DFT results

formula & system & theory & remark & shortest bond length N-Al [Å] & longest bond length N-Al [Å] & bond length N-Si (to the adsorbate) [Å] \\
\hline
bare AlN (10$\bar{1}$0) substrate & surface N atom (bonded to 3 Al, and to Si of the adsorbate; 0.2 Å above the adsorbate-free surface's top heavy atom) beside intact adsorbed SiH3(NMe2), coverage 1.08 × 10¹⁴ cm⁻² & r2SCAN+rVV10 & at best metastable, as a reacted form is lower & 1.86 & 1.98 & 1.85 \\